At the PET-MAD-S 1.6+D3(BJ) (machine-learned potential) level, CsLaNF (space group R3m) shows an incompressibility of 53 GPa.

At the PBEsol level, orthorhombic CoNiCu2 (space group Pmmm) shows an incompressibility of 195 GPa.